Simulation summary

WC-type MoP | phonons alone in r²SCAN, at 300 K | r2SCAN electron mean free path at room temperature, including any spin-orbit correction 10.7 nm | electron-phonon resistivity ρ<sub>e</sub>-ph at room temperature 11.12 μΩ-cm
TaMoN (P4/nmm) | the Boltzmann equation for a metal (on r²SCAN's electron-phonon coupling, with PBEsol's spin-orbit correction) | r2SCAN electron mean free path at room temperature, including any spin-orbit correction 16.1 nm | phonon contribution to the electrical resistivity at room temperature at the r2SCAN level, with any spin-orbit coupling (SOC) correction included 12.50 μΩ-cm | r2SCAN resistivity of a square wire of width 8 nm at room temperature, including any spin-orbit correction 24.9 μΩ-cm | r2SCAN Drude scattering time τ of electrons at room temperature, including any SOC correction 13.5 fs | resistivity along the most resistive direction divided by that along the least resistive (r²SCAN, any spin-orbit correction included) 7.72 | phonon-limited resistivity at room temperature along the most conductive direction (r2SCAN, with any spin-orbit correction) 8.87 μΩ-cm
NaCa<sub>2</sub>C<sub>6</sub>S<sub>2</sub> (P3m1) | phonons alone in r²SCAN, at 300 K | r2SCAN electron mean free path at room temperature, including any spin-orbit correction 29.9 nm | phonon contribution to the electrical resistivity at room temperature at the r2SCAN level, with any spin-orbit coupling (SOC) correction included 10.18 μΩ-cm
Sr<sub>2</sub>C<sub>12</sub>HF (P-6m2) | phonons alone in r²SCAN, at 300 K | r2SCAN electron mean free path at room temperature, including any spin-orbit correction 17.5 nm | phonon contribution to the electrical resistivity at room temperature at the r2SCAN level, with any spin-orbit coupling (SOC) correction included 9.40 μΩ-cm